Computed values

crystal  case  theory  Si-H distance (forming bond) [Å]  Si-H Mayer bond order (forming bond)
transition state of the gas-phase ligand exchange SiHCl3 + Si(CH3)3(N(CH3)2) → SiCl3N(CH3)2 + SiH(CH3)3  singlet reaction channel  ωB97X-D3(BJ)  1.63  0.51